Be$_{2}$Zn$_{3}$S$_{4}$Te [R3m]
functional: GGA-PBEsol
bulk modulus B$_{0}$: 77 GPa

LaBiO$_{2}$Br$_{2}$ [P4mm]
functional: GGA-PBEsol
bulk modulus B$_{0}$: 46 GPa

Ga3Al3N4As2 [P3m1]
functional: GGA-PBEsol
bulk modulus B$_{0}$: 110 GPa

Mg$_{4}$SnZnO$_{6}$ [C2/m]
functional: SevenNet-0+D3(BJ) (machine-learned potential)
bulk modulus B$_{0}$: 158 GPa

KGeP [P3m1]
functional: PET-MAD-S 1.6+D3(BJ) (machine-learned potential)
bulk modulus B$_{0}$: 42 GPa

LaAuSe$_{2}$ [Pnnm]
functional: GGA-PBEsol
bulk modulus B$_{0}$: 44 GPa

ZrTaAl [Imma]
functional: GGA-PBEsol
bulk modulus B$_{0}$: 140 GPa

HgGaAlSeTe$_{3}$ [P1]
functional: PET-OMAD-S (machine-learned potential)
bulk modulus B$_{0}$: 30 GPa